Computed values

Compound, Case, Method, Remark, Result
amorphous SiO2 film surface with an areal OH density of 4.1/nm², "reaction [C6H5O]* + HfCl4 → Cl* + [C6H5O]HfCl3 at a full inhibitor layer of phenol (bound by phenol + OH* → C6H5O* + H2O; 4.1 per nm²), less one molecule per cell,, 1.45 nm² cell", r²SCAN+rVV10, not checked against measurements; one patch of a glass that a learned potential made; the slab has a lower form, energy of the adsorbed products relative to the separated reactants -0.14 eV; reaction energy from the separated reactants to the separated products 0.64 eV
amorphous HfO2 film surface with an areal OH density of 6.7/nm², "reaction HfCl4 → HfCl3* + Cl* at a full inhibitor layer of butyl(dimethylamino)dimethylsilane (bound by SiMe2(nBu)(NMe2) + H* → SiC6H15* + C2H7N; 2.5 per nm²), 1.19 nm² cell", HSE06-D3(BJ)//r²SCAN+rVV10, "not checked against measurements; one patch of a glass that a learned potential made; the top may be a constrained point on the way into the layer; the top of the way in, as none of the reaction's own was located", "E_TS − E(separated reactants) 0.54 eV; change in transition-state energy on inhibition, inhibited minus uninhibited, most favourable site on each surface 2.91 eV"
pristine Co(0001), "reaction [C4H9O3P]H* + Hf(NMe2)4 → [C4H9O3P]Hf(NMe2)3* + HNMe2 (Hf(NMe2)4 = tetrakis(dimethylamido)hafnium) at a full inhibitor layer of butylphosphonic acid (bound by BuPO3H2 → PC4H10O3* + ½ H2; 5.4 per nm²), less one molecule per cell,, 1.47 nm² cell", r²SCAN+rVV10, an unconfirmed saddle, atoms-in-molecules (AIM) charge of the reacting O atom at the transition state -1.49 e; atoms-in-molecules (AIM) charge of the reacting H atom at the transition state 0.57 e; atoms-in-molecules (AIM) charge of the reacting Hf atom at the transition state 2.39 e; atoms-in-molecules (AIM) charge of the reacting N atom at the transition state -1.28 e
"amorphous MoO3 with 4.1 OH per nm² (a model of molybdenum's native oxide), carrying the product of Ru(dmbd)(CO)3 → Ru(dmbd)(CO)2* + CO", "reaction Ru(dmbd)(CO)2* + H2 → Ru(dmbd)(CO)(H2)* + CO, 1.46 nm² cell", HSE06-D3(BJ)//r²SCAN+rVV10, not checked against measurements; its electronic state is in doubt; one patch of a glass that a learned potential made; the precursor's own reaction is doubtful, reaction energy from the separated reactants to the separated products 1.37 eV
pristine Cu(111), "reaction Mn(iPr-amd)2 → C16H33MnN4* + H* (by C-H scission; Mn(iPr-amd)2 = bis(N,N'-diisopropylacetamidinato)manganese), 1.48 nm² cell, gas at 10 Pa", transition-state theory on optB88-vdW//r²SCAN+rVV10, r2SCAN+rVV10 missed its lab check on sticking probabilities; crowded by its periodic images; the adsorbed molecule has a nearly broken bond; with estimated vibrations, "k_B T² d ln k/dT for the reaction from the adsorbed state at 250 °C 1.10 eV; lg(k/s⁻¹) for the reaction starting from the adsorbed state, 250 °C 4.5"
pristine W(110), "reaction C4H4N* + H2 → pyrrole + H* at a full inhibitor layer of pyrrole (bound by pyrrole → C4H4N* + ½ H2; 4.7 per nm²), 1.48 nm² cell", r²SCAN+rVV10, this method missed its lab check on layers' densities and losses, energy of the adsorbed products relative to the separated reactants -1.40 eV; reaction energy from the separated reactants to the separated products 0.14 eV; product desorption energy 1.54 eV
pristine Mo(110), "reaction Si(OH)(OtBu)3 → Si(OtBu)3* + OH* (Si(OH)(OtBu)3 = tris(tert-butoxy)(hydroxy)silane) at a full inhibitor layer of aniline (bound by aniline → C6H6N* + ½ H2; 2.6 per nm²), less one molecule per cell,, 1.54 nm² cell", r²SCAN+rVV10, not checked against measurements, energy of the adsorbed products relative to the separated reactants -0.92 eV
Ge(100)-(2×1):H with one H per dimer atom, "reaction PH2(tBu) → PH(tBu)* + H* (PH2(tBu) = (tert-butyl)phosphine), 1.28 nm² cell", HSE06-D3(BJ)//r²SCAN+rVV10, r2SCAN+rVV10 missed its lab check on barriers, ΔE‡ (from the adsorbed state) 1.08 eV; E_TS − E(separated reactants) 0.61 eV
"θ-TaN(0001), with a full layer of NH in the places of the next N", "reaction N-H* + Ru(EtCp)2 → N-Ru(EtCp)* + EtCpH (Ru(EtCp)2 = bis(ethylcyclopentadienyl)ruthenium), 0.89 nm² cell", optB88-vdW//r²SCAN+rVV10, r2SCAN+rVV10 missed its lab check on barriers; a structure isn't fully relaxed; crowded by its periodic images; its electronic state is in doubt, ΔE‡ (from the adsorbed state) 3.29 eV; E_TS − E(separated reactants) 2.10 eV
amorphous InGaZnO4 with 6.9 OH per nm², "reaction Ru(dmbd)(CO)3 → RuC9H10O3* (in which its C bonds to the surface's O; Ru(dmbd)(CO)3 = tricarbonyl(2,3-dimethylbutadiene)ruthenium), 1.16 nm² cell", rev-vdW-DF2//r²SCAN+rVV10, r2SCAN+rVV10 missed its lab check on barriers; one patch of a glass that a learned potential made; the slab has a lower form, ΔE‡ (from the adsorbed state) 0.90 eV; E_TS − E(separated reactants) 0.17 eV
pristine Ru(0001), "reaction Ru(acac)3 → C15H20O6Ru* + H* (by C-H scission; Ru(acac)3 = tris(acetylacetonato)ruthenium), 1.57 nm² cell, gas at 10 Pa", transition-state theory on r²SCAN+rVV10, this method missed its lab check on sticking probabilities, "decadic logarithm of the reverse reaction rate constant, k in s⁻¹, at 250 °C 5.2; log10 of the reactive sticking coefficient at 250 °C 0.0"
"GaN(0001), with OH on three in four of the top Ga atoms and H2O on the rest", "reaction MoCl5 → MoCl5* (in which the surface's O-H bond parts), 1.05 nm² cell", optB88-vdW//r²SCAN+rVV10, "r2SCAN+rVV10 missed its lab check on barriers; a lower, reacted state exists; from a constrained structure, not a true saddle; includes a surface proton's move; the polar slab has an unscreened field; the slab has a lower form", ΔE‡ (from the adsorbed state) 1.29 eV
clean (100)-oriented TiN surface, "reaction [C6H5N]H* + Mn(iPr-amd)2 → [C6H5N]Mn(iPr-amd)* + HiPr-amd (Mn(iPr-amd)2 = bis(N,N'-diisopropylacetamidinato)manganese) at a full inhibitor layer of aniline (bound by aniline → C6H6N* + ½ H2; 4.5 per nm²), 1.78 nm² cell", r²SCAN+rVV10, "not checked against measurements; a structure isn't fully relaxed; from a constrained structure, not a true saddle", E_TS − E(separated reactants) 4.29 eV; ΔE‡ (from the adsorbed state) 5.02 eV
"Si(100)-(2×1), with one H on each dimer atom, carrying the product of Mo(cht)(CO)3 → Mo(cht)(CO)2* + CO", "reaction Mo(cht)(CO)2* + H2 → Mo(cht)(CO)(H2)* + CO, 1.18 nm² cell, gas at 10 Pa", transition-state theory on r²SCAN+rVV10, not checked against measurements; the saddle may be that of another motion; with estimated vibrations, "log10 of net reaction events per site per second at 150 °C, disregarding competing reactions -16.0; log10 of net reaction events per site per second at 250 °C, disregarding competing reactions -11.9; log10 of net reaction events per site per second at 350 °C, disregarding competing reactions -9.1; log10 of net reaction events per site per second at 450 °C, disregarding competing reactions -7.0"
hydroxylated wurtzite ZnO(0001) (5.6 bridging OH/nm²), "reaction MoO2Cl2 → MoO2Cl* + Cl* at a full inhibitor layer of aniline (bound by aniline + OH* → C6H6N* + H2O; 4.9 per nm²), less one molecule per cell,, 1.44 nm² cell, gas at 10 Pa", transition-state theory on HSE06-D3(BJ)//r²SCAN+rVV10, "not checked against measurements; from a constrained structure, not a true saddle; in the adsorbed product the ligand only bridges to the surface; other bonds change too; the polar slab has an unscreened field; the product can fall back, so it assumes a further step that takes 1 s; the top may be a constrained point on the way into the layer; the top of the way in, as none of the reaction's own was located; with estimated vibrations", "log10 of net reaction events per site per second at 250 °C, disregarding competing reactions -0.8; log10 of net reaction events per site per second at 400 °C, disregarding competing reactions -2.7; log10 of net reaction events per site per second at 550 °C, disregarding competing reactions -4.7"
"CoSi2(111) (bare, Si-Co-Si termination)", "reaction MoO2Cl2 → MoO2Cl* + Cl* at a full inhibitor layer of (dimethylamino)trimethylsilane (bound by SiMe3(NMe2) → SiC5H14N* + H*; 2.7 per nm²), 1.10 nm² cell, gas at 10 Pa", transition-state theory on optB88-vdW//r²SCAN+rVV10, "not checked against measurements; from a constrained structure, not a true saddle; the inhibitors move aside, over an unknown barrier; the product can fall back, so it assumes a further step that takes 1 s; the top may be a constrained point on the way into the layer; with estimated vibrations", "log10 of net reaction events per site per second at 250 °C, disregarding competing reactions -3.1; log10 of net reaction events per site per second at 400 °C, disregarding competing reactions -5.1; log10 of net reaction events per site per second at 550 °C, disregarding competing reactions -6.8"
hydroxylated rutile SnO2(110) (4.7 terminal and 4.7 bridging OH per nm²), "MoCl5 adsorbed on a full inhibitor layer of (dimethylamino)trimethylsilane (bound by SiMe3(NMe2) + H* → SiC3H9* + C2H7N; 2.3 per nm²), less one molecule per cell,, 1.29 nm² cell", transition-state theory on HSE06-D3(BJ)//r²SCAN+rVV10, not checked against measurements; sensitive to the slab's thickness; with estimated vibrations, Arrhenius E_des for intact molecular desorption at 400 °C 1.59 eV; log10 of the rate coefficient for molecular desorption in s⁻¹ at 250 °C 2.2; log10 of the rate coefficient for molecular desorption in s⁻¹ at 400 °C 5.7; log10 of the rate coefficient for molecular desorption in s⁻¹ at 550 °C 7.8
"amorphous Si3N4 with 4.3 NH2 and 4.3 NH per nm², carrying the product of N-H* + Ru(cymene)(chd) → N-Ru(cymene)(chd·H)*", "H2 adsorbed, 1.16 nm² cell, gas at 10 Pa", transition-state theory on HSE06-D3(BJ)//r²SCAN+rVV10, not checked against measurements; one patch of a glass that a learned potential made; the reference surface relaxed to a lower form; the slab has a lower form, "log10 of the equilibrium site occupancy (fraction of sites) by the intact molecule at 250 °C, neglecting reactions -8.2"
"disordered RuO2 layer on Ru(0001), with 3.8 OH per nm² (a model of ruthenium's native oxide)", "reaction O-H* + HfCp2Cl2 → O-Hf(C5H5)2Cl* + HCl (HfCp2Cl2 = dichlorobis(cyclopentadienyl)hafnium), 1.57 nm² cell, gas at 10 Pa", transition-state theory on optB88-vdW//r²SCAN+rVV10, r2SCAN+rVV10 missed its lab check on sticking probabilities; a lower path may exist; includes a rearrangement of the surface; its electronic state is in doubt; one patch of a glass that a learned potential made, "log10 of net reaction events per site per second at 150 °C, disregarding competing reactions 4.1; log10 of net reaction events per site per second at 250 °C, disregarding competing reactions 4.1; log10 of net reaction events per site per second at 350 °C, disregarding competing reactions 4.0; log10 of net reaction events per site per second at 450 °C, disregarding competing reactions 3.9"
amorphous Al2O3 film surface with an areal OH density of 7.2/nm², "trimethylindium adsorbed on a full inhibitor layer of (dimethylamino)trimethylsilane (bound by SiMe3(NMe2) + H* → SiC3H9* + C2H7N; 2.7 per nm²), 1.11 nm² cell", transition-state theory on HSE06-D3(BJ)//r²SCAN+rVV10, not checked against measurements; one patch of a glass that a learned potential made; the slab has a lower form; with estimated vibrations, Arrhenius E_des for intact molecular desorption at 250 °C 0.65 eV; log10 of the rate coefficient for molecular desorption in s⁻¹ at 150 °C 8.5; log10 of the rate coefficient for molecular desorption in s⁻¹ at 250 °C 10.0; log10 of the rate coefficient for molecular desorption in s⁻¹ at 350 °C 11.0
wurtzite CoO(0001) with 5.7 bridging OH per nm² (a model of cobalt's native oxide), "reaction O-H* + Mo(cht)(CO)3 → O-Mo(CO)3(cht·H)* (Mo(cht)(CO)3 = tricarbonyl(cycloheptatriene)molybdenum), 1.40 nm² cell", optB88-vdW//r²SCAN+rVV10, r2SCAN+rVV10 missed its lab check on barriers; includes a rearrangement of the surface; the adsorbed molecule has a nearly broken bond; this method nearly closes the oxide's gap, ΔE‡ (from the adsorbed state) 1.29 eV
clean (001) surface of C54-type TiSi2, "reaction Hf(NMe2)4 → Hf(NMe2)3* + NMe2* (Hf(NMe2)4 = tetrakis(dimethylamido)hafnium) at a full inhibitor layer of ethanol (bound by EtOH → C2H5O* + H*; 5.1 per nm²), less one molecule per cell,, 1.57 nm² cell", r²SCAN+rVV10, "not checked against measurements; a lower path may exist; from a constrained structure, not a true saddle; the slab has a lower form", "E_TS − E(separated reactants) 0.48 eV; ΔE‡ (from the adsorbed state) 1.31 eV; change in transition-state energy on inhibition, inhibited minus uninhibited, most favourable site on each surface 3.30 eV"
amorphous Ta2O5 film surface with an areal OH density of 4.7/nm², "reaction O-H* + MoCl5 → O-MoCl4* + HCl at a full inhibitor layer of trimethoxy(propyl)silane (bound by Si(nPr)(OMe)3 + H* → SiC5H13O2* + CH4O; 1.6 per nm²), less one molecule per cell,, 1.27 nm² cell, gas at 10 Pa", transition-state theory on rev-vdW-DF2//r²SCAN+rVV10, not checked against measurements; one patch of a glass that a learned potential made; the slab has a lower form; with estimated vibrations, "k_B T² d ln k/dT for the reaction from the adsorbed state at 400 °C 0.46 eV; lg(k/s⁻¹) for the reaction starting from the adsorbed state, 400 °C 9.7; decadic logarithm of the reverse reaction rate constant, k in s⁻¹, at 400 °C 9.2; log10 of the reactive sticking coefficient at 400 °C 0.0"
hydroxylated hexagonal La2O3(0001) slab with a surface OH concentration of 10.0 nm⁻², "reaction [C4H9S]* + HfCl4 → Cl* + [C4H9S]HfCl3 at a full inhibitor layer of butanethiol (bound by BuSH + OH* → C4H9S* + H2O; 5.8 per nm²), less one molecule per cell,, 1.20 nm² cell, gas at 10 Pa", transition-state theory on rev-vdW-DF2//r²SCAN+rVV10, "not checked against measurements; from a constrained structure, not a true saddle; other bonds change too; the slab has a lower form; the surface has many forms, and lower ones may exist; the true top may be higher; with estimated vibrations", "lg(k/s⁻¹) for the reaction starting from the adsorbed state, 250 °C 0.9"